Al25Hf12.5O62.5 glass, H in an interstitial position, ⟨…⟩ over sites / hybrid DFT (HSE06) (remark: this method failed its lab check; a learned potential made the glass; the carrier often lies away from the defect) / transition level above valence band (+1/0) 5.11 eV / transition level below conduction band (+1/0) 0.62 eV / transition level above valence band (0/-1) 2.83 eV / transition level below conduction band (0/-1) 2.90 eV
amorphous InGaZnO4, Cl in an interstitial position (Cl_i), average over sites / DFT (r2SCAN) (remark: the same calculation in HSE06 failed its lab check; a learned potential made the glass) / transition level above valence band (+1/0) 0.87 eV / transition level above valence band (0/-1) 0.39 eV / transition level above valence band (+1/-1) 0.63 eV
amorphous In2O3, interstitial Ni, mean over sites / DFT (r2SCAN) (remark: the same calculation in HSE06 failed its lab check; a learned potential made the glass) / transition level above valence band (+4/+3) -0.41 eV / transition level above valence band (+3/+2) 0.58 eV
amorphous Al2O3, La on Al's site, mean over sites / hybrid DFT (HSE06) (remark: this method failed its lab check; a learned potential made the glass; the carrier often lies away from the defect) / transition level above valence band (+1/0) 0.55 eV / transition level below conduction band (+1/0) 4.91 eV